HSE06 hybrid DFT gives Sc6RuGe2(10-10) surface [P-62m] (18.7 Å thick film) a work function φ of 2.88 eV.